Computed values

Q: What does DFT (r2SCAN) give for Li3CrPu2S6 [C2/m]?
A: The m*_h,a is 1.7 mₑ and the effective mass of holes in the b direction is 6.9 mₑ.

Task: estimate the r2SCAN+rVV10 result for GdPo [P-6m2, no. 187].
Answer: reflectivity for light of wavelength 450 nm 34 %, reflectivity for light of wavelength 550 nm 35 %, reflectivity for light of wavelength 633 nm 34 % and reflectivity for light of wavelength 650 nm 34 %

Q: What does r2SCAN+U+rVV10 give for Ag5Cl8Mn [I-4, no. 82]?
A: The mean atomic volume is 22 Å3/atom.

Q: What does DFT (r2SCAN) give for Ag2SnY [Pmmn, no. 59]?
A: The per-atom electron population of the occupied Y(4d) states is 2.1, the mean energy of the filled yttrium 4d states measured from the Fermi level is -2.16 eV, the per-atom electron population of the occupied Ag(4d) states is 9.8, the mean energy of the filled silver 4d states measured from the Fermi level is -5.11 eV, the per-atom electron population of the occupied Sn(5s) states is 1.4 and the mean energy of the filled tin 5s states measured from the Fermi level is -7.85 eV.